tetragonal Al2SbAs (P-4m2), Ag atom occupying an Al lattice site, ordered compound, μ_i set to the pure elements by r²SCAN+rVV10 with HSE06 band edges (remark: not checked against measurements) => formation energy with Fermi level in mid gap 2.18 eV, most stable charge with Fermi level in mid gap -1 e
pristine GaAs(110), surface Ga atom (bonded to 2 As, and to O of the adsorbate; 0.6 Å below the adsorbate-free surface's top heavy atom) beside adsorbed atomic O, adsorbed at an areal density of 0.74/nm² by r²SCAN ΔSCF on r²SCAN+rVV10 geometries (remark: its lab check passed, but had no case like this; a bond of the surface opens) => core-level Ga 2p3/2 binding-energy shift (relative to the substrate's own line) 0.31 eV, initial-state part of the Ga 2p3/2 shift (relative to the substrate's own line) -0.12 eV, final-state (screening) part of the Ga 2p3/2 shift (relative to the substrate's own line) 0.43 eV
vacuum-separated ZrO2 (100) slab containing 6 cation planes and constructed from the non-centrosymmetric orthorhombic structure (space group Pca2_1), c-axis polarization, clean 1×2 cell, 1 substitutional Al on Zr and 1 substitutional F on O per 51 Å² cell, dopants in the second layer of cations by r²SCAN+rVV10 (remark: this method missed its lab check; the doped film is only metastable with the dopants in the middle) => segregation energy from the film's middle (negative if favorable) -0.553 eV per Al
the aqueous cleavage of the Si-H bond of SiF3-H by acid hydrolysis with H3O⁺, 3 further explicit waters, etchant at 1 mol/L, associative path by PBE0-D3(BJ)/SMD//B3LYP-D4 (remark: this method missed its lab check; the change with temperature is unreliable; probably too high, as the hydronium must stay beside the bond) => log10 of the Eyring rate per bond in s⁻¹ (80 °C, 1 mol/L of etchant) -4.5, log10 of the Eyring rate per bond in s⁻¹ (160 °C, 1 mol/L of etchant) -3.1
hexagonal Si (P63/mmc), N substituting for Si at the I3-type (T2) stacking fault on the (0001) plane, charge state +1, relative to its bulk site by r²SCAN (VASP) (remark: not checked against measurements) => site energy (1.2 Å from the fault's middle, in hexagonal stacking) -0.030 eV, site energy (2.0 Å from the fault's middle, in cubic stacking) -0.028 eV, site energy (4.3 Å from the fault's middle, in cubic stacking) -0.032 eV, site energy (5.1 Å from the fault's middle, in hexagonal stacking) -0.003 eV, site energy (13.8 Å from the fault's middle, in hexagonal stacking) 0.000 eV
amorphous indium zinc oxide with an atomic In:Zn ratio of 1:5, O atom (bonded to 4 Zn at 1.95 to 2.11 Å), quenched structure 5, no defects by LAK on r²SCAN geometries (remark: such values missed their lab check; a learned potential made the glass) => quadrupole coupling C_Q of ¹⁷O 3.30 MHz
hexagonal La2O3 (P-3m1), N on O's site next to N on O's site, charge +2, spin 1, on the O site with 6 La at a mean 2.73 Å and the O site with 4 La at a mean 2.39 Å, about Cs symmetry, nucleus: O with 4 La at 2.36 to 2.42 Å, 3.15 Å from the atom with the most spin, mean of 2 alike by DD-PBE0 on HSE06 geometries (remark: the sign means little, as η is near 1) => quadrupole coupling eQVzz/h of ¹⁷O 0.48 MHz
H3O⁺-mediated Sn–O bond hydrolysis in Sn(OH)3–OSn(OH)3 (SnO2 cluster model) in aqueous solution, 2 extra explicit H2O, [etchant] = 1 M, hydrolysis pathway by LC-ωPBE-D3(BJ)/SMD//B3LYP-D4 (remark: this method missed its lab check; in ωB97M-V/SMD it lies below a neighboring minimum, so is no barrier from that side; includes the metal's uptake of water; the metal may hold too few waters; forms with a further bridge, which can be much lower, were left out) => Gibbs energy of the transition state relative to the separated reactants (Sn-O breaks, 25 °C) -33.7 kJ/mol
zincblende SiC, C-on-Si antisite paired with an O atom occupying a C lattice site, 3C polytype, charge +1, C3v symmetry, local vibrational mode: the 2nd highest of 2, mostly of atoms other than the defect's C and O, 2-fold degenerate, in a phonon gap by r2SCAN => share of the mode's kinetic energy (on a C 1.57 Å from the defect's C, the highest in share of 3 such) 0.23, share of the mode's kinetic energy (on a C 1.57 Å from the defect's C, the 2nd highest in share of 3 such) 0.20, share of the mode's kinetic energy (on a C 1.57 Å from the defect's C, the 3rd highest in share of 3 such) 0.14, share of the mode's kinetic energy (on a nearby C) 0.04
amorphous In-Zn oxide (In:Zn = 1:1), O atom (bonded to 1 In and 3 Zn; 2.81 Å from the defect) at an O vacancy with one H 4.1 Å away (charge -1; as H on metal; the missing O was bonded to 2 In and 2 Zn; the metals nearest to the vacant site are Zn at 1.6 Å, In at 1.8 Å, In at 2.5 Å, In at 3.1 Å and Zn at 3.3 Å) by r2SCAN (remark: not checked against measurements; a learned potential made the glass; metals trap two of the electrons, and in HSE06 such forms are almost never as stable as charge +1; without the cell's charged background, about 0.2 eV higher per unit of positive charge; with the core hole its sign may differ) => initial-state O 1s binding-energy shift (relative to its element's mean in the defect-free film) -0.22 eV, initial-state O 1s binding-energy shift (relative to the same atom without the defect) -0.02 eV
(In, Y)-codoped w-AlN with In on 4.17% and Y on 4.17% of cation sites, zero stress, one Al44In2Y2N48 SQS supercell, coherent switching path through the planar layered-hexagonal structure by LDA (remark: not checked against measurements) => switching barrier 204.9 meV per formula unit, energy of the reversed state relative to the start, with the dopants left in place 2.4 meV per formula unit, spontaneous polarization (half the charge switched along c) 130.9 μC/cm²
monoclinic ZrO2 (P21/c), C on O's site next to N on O's site, charge 0, spin 1/2, on the O site with 4 Zr at a mean 2.21 Å and the O site with 3 Zr at a mean 2.09 Å, about C1 symmetry, nucleus: O with 3 Zr at 2.06 to 2.14 Å, 4.95 Å from the atom with the most spin by PBEsol on HSE06 geometries (remark: this charge is never the stable one) => isotropic ¹⁷O hyperfine coupling a -10.2 MHz, axial ¹⁷O hyperfine coupling b (A∥ = a + 2b) -1.65 MHz, quadrupole coupling eQVzz/h of ¹⁷O -0.83 MHz, net spin on the atom (in its Voronoi cell) 0.011 electrons
adsorbed Hf atom (Hf_ad) on free-standing monolayer 1T-HfS2 by dielectric-dependent range-separated hybrid r²SCAN (remark: such values missed their lab check) => transition level above valence band (0/-1) 2.36 eV, transition level below conduction band (0/-1) 0.69 eV, transition level relative to the vacuum level (0/-1) -5.13 eV, transition level above valence band (-1/-2) 2.74 eV, transition level below conduction band (-1/-2) 0.31 eV, transition level relative to the vacuum level (-1/-2) -4.75 eV
bixbyite In2O3, Rh atom occupying an In lattice site, charge +1, spin 1/2, on the In site with 6 O at a mean 2.18 Å, about Ci symmetry, nucleus: In with 6 O at 2.11 to 2.29 Å, 3.34 Å from the atom with the most spin, mean of 2 alike by DD-PBE0 on HSE06 geometries => net spin on the atom (in its Voronoi cell) 0.008 electrons
clean Pt(111) surface, surface Pt atom (bonded to 9 Pt, and to As of the adsorbate; 0.1 Å above the adsorbate-free surface's top heavy atom; one of 2 alike) beside reacted AsH3 (split into As (on Pt) and 3 × H (on Pt)), adsorbed at an areal density of 0.94/nm² by r²SCAN on r²SCAN+rVV10 geometries (remark: other products may be lower) => Bader charge of Pt (ground state) -0.15 e, Bader charge of Pt (with the core hole, counting its charge) -0.08 e, range of the initial-state Pt 4f7/2 shifts over the like atoms (highest less lowest) 0.08 eV
amorphous multicomponent oxide with In, Ga and Zn cations in a mole ratio of 1:1:2, O atom (bonded to 1 In, 1 Ga and 1 Zn at 1.82 to 2.10 Å), quenched structure 7, no defects by LAK on r²SCAN geometries (remark: such values missed their lab check; a learned potential made the glass) => quadrupole coupling C_Q of ¹⁷O 4.13 MHz
TS of the ligand exchange Rh(C2H5)2Cl(g) + Zn(C2H5)2(g) → Rh(C2H5)3(g) + Zn(C2H5)Cl(g), S = 0 pathway by ωB97X-D3(BJ) => Rh-Cl distance (breaking bond) 2.37 Å, Rh-Cl Mayer bond order (breaking bond) 0.86, Zn-C distance (breaking bond) 2.40 Å, Zn-C Mayer bond order (breaking bond) 0.23, Rh-C distance (forming bond) 2.05 Å, Rh-C Mayer bond order (forming bond) 0.85
a Si vacancy near the interface of SiO2 on Si0.75Ge0.25(110) strained to Si, 2.6 Å into the Si0.75Ge0.25 from interface 2, at a site bonded to 2 Ge + 2 Si by TASK (remark: one site in one model; includes a wider rearrangement of the stack; the same calculation in HSE06 missed its lab check) => transition level above valence band of Si0.75Ge0.25 (0/-1) 0.20 eV
AlN, Zn atom occupying an Al lattice site paired with a H interstitial, charge -1, spin 1/2, about Cs symmetry, nucleus: Al with 4 N at 1.84 to 1.91 Å, 3.9 Å from the atom with the most spin, mean of 2 alike by PBEsol on HSE06 geometries (remark: this charge is never the stable one) => quadrupole coupling eQVzz/h of ²⁷Al -3.77 MHz, net spin on the atom (in its Voronoi cell) 0.015 electrons
solid Fe(C19H33)(C5H5) (C19H33 has SMILES CCCCCCCCCCCCCCc1ccc[cH-]1), molecular solid crystallizing in C2/c, primitive cell containing 4 formula units by rev-vdW-DF2 => density 1.251 g/cm³, lattice constant along the unique axis 7.663 Å
the gas-phase dissociative electron attachment e⁻ + BMe2(tBu) → BMe2 + tBu⁻ by PBE0-D3(BJ)//ωB97X-D3(BJ) (remark: not checked against measurements) => thermochemical threshold energy at 0 K 3.98 eV
a-InGaZnO4 (low density, 5.53 g/cc), O atom (bonded to 1 In and 2 Zn; 3.01 Å from the defect) at two interstitial H from a split H2 (charge 0; as one H on metal and a hydroxyl; the metals nearest to either H are Zn at 1.6 Å, Ga at 2.4 Å, Zn at 2.5 Å, Ga at 2.6 Å and Zn at 2.7 Å) by HSE06 on r²SCAN geometries (remark: such values missed their lab check; a learned potential made the glass) => quadrupole coupling C_Q of ¹⁷O 5.12 MHz
a free-standing (10-10) film of 6 cation layers cut from wurtzite (P63mc) ZnO, 2×1 cell, bare, doped with 1 Ga for Zn and 1 N for O per 34 Å² cell, dopants in the middle layers by r²SCAN+rVV10 (remark: not checked against measurements; the k-mesh can miss a band edge) => ionisation energy (face with the higher vacuum level) 5.92 eV, ionisation energy (face with the lower vacuum level) 5.50 eV, electron affinity (face with the higher vacuum level) 4.98 eV, electron affinity (face with the lower vacuum level) 4.56 eV, calculated band gap (counting any surface states) 0.94 eV
bare Ru(0001), band of the Ru-F stretch of F bonded to Ru and W (mixed with the Ru-W stretch of W bonded to four F and three Ru; one mode per cell) at the reacting site before the step WF4* → WF3* + F* (earlier: WF6 dissociates at its bond to F, then the fragment gives F to the face), 1.0 nm² cell by r²SCAN+rVV10 (remark: such values missed their lab check in r2SCAN+rVV10) => harmonic wavenumber 306 cm-1